Within DFT-r2SCAN, the potassium magnesium vanadium oxide K2MgV2O7 [P42/mnm, No. 136] is found to have a VB1–VB2 splitting of 0.00 eV.
YRu2IrC [P4/mmm] was studied in DFT-r2SCAN, where its real part of the dielectric constant at a wavelength of 633 nm equals 16 and its dielectric loss factor ε″ at 633 nm wavelength equals 19.
the sodium silver copper fluoride Na3Ag3CuF8 [C2/m, No. 12] was studied in r2SCAN+U, where its EFG tensor eigenvalue Vzz for Cu equals -25.0 ×10²¹ V/m², its EFG asymmetry parameter η at the Cu site equals 0.01, its Cu quadrupolar coupling magnitude equals 133 MHz and its highest Cu NQR frequency equals 66.6 MHz.
WMnCo2 [P4/mmm] was studied in DFT-r2SCAN, where its Im ε_inter at ħω = 3 eV equals 24 and its Im ε_inter at ħω = 5 eV equals 11.
Cs2LiHSe [Amm2, No. 38] was studied in r2SCAN+rVV10, where its first-neighbor distance r(Li–H) equals 1.82 Å, its first-neighbor distance r(Li–Se) equals 2.50 Å and its first-neighbor distance r(Cs–H) equals 2.94 Å.
Sc9Mg5Ni4 [P4/mmm] was studied in DFT-r2SCAN, where its product of resistivity and electron mean free path along the least favourable axis equals 29.3 ×10⁻¹⁶ Ω m².
intermetallic TiNb2Ga [P4/mmm, No. 123] was studied in DFT-r2SCAN, where its Ti 3d orbital occupancy per atom equals 2.8, its DOS-weighted average of E − EF over occupied Ti 3d states equals -1.45 eV, its Nb 4d orbital occupancy per atom equals 4.3, its DOS-weighted average of E − EF over occupied Nb 4d states equals -1.90 eV, its Ga 4s orbital occupancy per atom equals 1.1 and its DOS-weighted average of E − EF over occupied Ga 4s states equals -7.09 eV.
intermetallic Mg8Au6Al [R-3, No. 148] was studied in DFT-r2SCAN, where its real part of the dielectric constant at a wavelength of 633 nm equals -7.2 and its dielectric loss factor ε″ at 633 nm wavelength equals 22.